- ZrGeSi2O8 in Imm2: DFT-PBEsol E_form -2.6 eV/atom
- Cl6 Cs1 K1 Te1 in F-43m, (111) in-plane biaxial strain of +1.5%: vdW-DF-C09 volume per atom 28 Å3/atom